DFT results

PBEsol run on tetragonal Ca-Co-Sn compound CaCo₂Sn₂(100) surface (I4/mmm), d_slab = 8.3 Å finished: electronic density of states near the Fermi level (within about 0.2 eV) = 0.976 states/eV per atom, spin polarization ratio near the Fermi energy = -32.64 %, largest local spin magnetic moment μ_spin = 1.318 μ_B
r2SCAN+D4 run on rhombohedral silver thallium oxide (AgTlO₂) (R-3m), (11-20) face, d_slab = 8.6 Å finished: ionization energy = 5.3 eV
MACE-MPA-0 (machine-learned potential) run on Sc4O5 (I4/m) (remark: without LO-TO splitting) finished: highest-frequency Γ mode without LO–TO splitting = 415 cm^-1
PET-OMat-S (machine-learned potential) run on tetragonal Fe-Pt-Ni compound FePtNi₂ (I4/mmm) (remark: without LO-TO splitting) finished: highest-frequency Γ mode without LO–TO splitting = 248 cm^-1
sX-LDA run on Sc2Se3 (R-3m), sheet, 1 layer finished: computed Eg^dir = 2.825 eV [experimental value: bulk Sc2Se3 (Fddd): band gap 2.13 eV]
rVV10 run on Mo3SnS6Se2 (P3m1), Ge substituting for Sn, 1 in 4 (remark: doubtful: the average over energy may be far from the value at the Fermi level itself, and can even change the other way) finished: electronic density of states near the Fermi level (within about 0.4 eV) = 0.115 states/eV per atom
r2SCAN run on orthorhombic hafnium tin oxide (HfSnO₄) (Pnc2) finished: electron effective mass m* = 0.45 m_e
r2SCAN+SOC run on monoclinic zirconium tantalum carbide (Zr₃Ta₅C₈) (C2/m), neutral Zr vacancy (V(Zr)) (site 2 of 2), simulation box of 48 atoms finished: electronic density of states near the Fermi level (within about 0.4 eV) = 0.248 states/eV per atom
HSE12 run on tetragonal W-Ru compound WRu₃(100) surface (I4/mmm), d_slab = 3.8 Å (remark: doubtful: it includes the strain energy of another functional's geometry) finished: surface energy = 3.3 J m-2
mBEEF run on YbNi4Cd (F-43m), Cu substituting for Ni, 1 in 16 (remark: 4f moments left out) finished: electronic density of states near the Fermi level (within about 0.4 eV) = 0.786 states/eV per atom, spin polarization ratio near the Fermi energy = -38.10 %, largest local spin magnetic moment μ_spin = 0.442 μ_B
TASK run on ZrSnO4 (I-4m2), (100) surface, 9.9 Å film finished: ionization energy = 6.6 eV
rev-vdW-DF2 run on monoclinic Br₄OTlW (C2/m) (remark: doubtful: it relaxed to a cell whose proportions differ from the given one's by over 8%) finished: electronic density of states near the Fermi level (within about 0.4 eV) = 0.586 states/eV per atom
HSE06 run on SrCa2Pd2 (P4/mbm), neutral Sr vacancy, 30-atom cell, from the pure elements (remark: doubtful: it includes the strain energy of another functional's geometry) finished: defect formation energy = 1.1 eV
SevenNet-l3i5+D3(BJ) (machine-learned potential) run on monoclinic S₄Se₂Sn₃ (C2/m) finished: softest optical mode frequency at q = 0 (negative if unstable) = 54.05 cm^-1
HSE06 run on monoclinic Ti-Rh-Co-Ir compound Ti₃RhCo₅Ir₃ (P2/m) finished: volume per atom = 12 Å³ per atom
r2SCAN run on cubic gold indium chromium sulfide (AuInCr₄S₈) (F-43m), neutral In antisite on the Cr site (In(Cr)), 28-atom host supercell, chemical potentials taken from the elemental phases finished: defect formation energy = 1.2 eV